DFT results

Task: estimate the r2SCAN+rVV10 result for UH2I2 in P-3m1.
Answer: net moment 0.0 μB/atom